* antiparallel MgCl<sub>2</sub>/GaS heterobilayer with AbbA BaC stacking (MgCl<sub>2</sub> on top), stacking sequence read from the bottom up, capital letters denote anions, lattice-matched by strain: optB86b-vdW (remark: not checked against measurements) valence band maximum relative to the vacuum above -6.279 eV, conduction band minimum relative to the vacuum above -3.805 eV
* the gas-phase ligand exchange TiHCl3 + SiH4 → TiH2Cl2 + SiH3Cl: ωB97X-D3(BJ) Ti-H distance (new bond in the first product) 1.67 Å, Ti-H Mayer bond order (new bond in the first product) 0.97, Hirshfeld charge on the Ti in the first product 0.48 e, Si-Cl distance (new bond in the second product) 2.05 Å, Si-Cl Mayer bond order (new bond in the second product) 1.13, Hirshfeld charge on the Si in the second product 0.34 e
* zinc-blende Si<sub>0.5</sub>Ge<sub>0.5</sub> in No. 216, Ga replacing Si next to the H interstitial, an ordered alloy, charge -1, spin 1/2, about Cs symmetry, nucleus: Ge with 4 Si at 2.39 to 2.40 Å, 5.81 Å from the atom with the most spin: hybrid DFT (HSE06) (remark: this charge is never the stable one; probably depends on the cell's size) net spin on the atom (in its Voronoi cell) 0.010 electrons, net s spin on the atom (in its PAW sphere) 0.005 electrons, net p spin on the atom (in its PAW sphere) 0.002 electrons
* the reactant complex of the gas-phase abstraction CrO2Cl2 + SiCl3 → CrO2Cl + SiCl4, doublet: ωB97X-D3(BJ) entropy at 298 K and 1 bar relative to the separated reactants -141.9 J/(mol K), total Hirshfeld charge on the first reactant's atoms -0.04 e, net spin population on the first reactant's atoms 0.01
* monoclinic ZrO2 in P21/c, Ga on Zr's site, charge +1, spin 1, about C1 symmetry, nucleus: Ga with 5 O at 1.89 to 2.13 Å, part of the defect, 2.13 Å from the atom with the most spin: hybrid DFT (HSE06) (remark: a lower, rearranged state exists; the isotropic part lacks core polarization) isotropic ⁶⁹Ga hyperfine coupling a -47.8 MHz, axial ⁶⁹Ga hyperfine coupling b (A∥ = a + 2b) 0.55 MHz
* amorphous In-Ga-Zn oxide (In:Ga:Zn = 2:3:1), O atom (bonded to 1 In and 2 Ga; 3.42 Å from the defect) at an O vacancy holding one H (charge +1; as H on metal; the missing O was bonded to 1 In, 2 Ga and 1 Zn; nearest metals Ga at 1.8 Å, Zn at 2.2 Å, In at 2.4 Å, Ga at 3.1 Å and Zn at 3.5 Å): DFT (r2SCAN) (remark: such values missed their lab check; a learned potential made the glass; includes a lasting rearrangement of the glass) quadrupole coupling C_Q of ¹⁷O 5.30 MHz, field-gradient asymmetry η 0.75
* non-crystalline In–Ga–Zn oxide with [In]:[Ga]:[Zn] = 1:3:6, O atom (bonded to 1 In and 3 Zn at 1.93 to 2.12 Å), quenched structure 7, no defects: DFT (r2SCAN) (remark: such values missed their lab check; a learned potential made the glass) quadrupole coupling C_Q of ¹⁷O 0.88 MHz, field-gradient asymmetry η 0.88
* As dangling bond (backed by one As, one Ga and one In) with added SH near the interface of Al<sub>2</sub>O<sub>3</sub> on As-terminated In<sub>0.5</sub>Ga<sub>0.5</sub>As(001), top interface Al<sub>2</sub>O<sub>3</sub>/In<sub>0.5</sub>Ga<sub>0.5</sub>As(001) with As termination, no. 1, 0.9 Å on the In<sub>0.5</sub>Ga<sub>0.5</sub>As side: hybrid DFT (HSE06) (remark: one site in one model; the site was built around H, so may be tight; a lower structure may be missing; the passivant also bonds to other atoms; not checked against measurements) passivation reaction energy (negative if exothermic) exchanging atoms with orthorhombic S8 and H2 molecules (Fermi level at mid-gap of In0.5Ga0.5As) -0.69 eV, passivation reaction energy (negative if exothermic) from H2S, releasing 1/2 H2 (Fermi level at mid-gap of In0.5Ga0.5As) -0.26 eV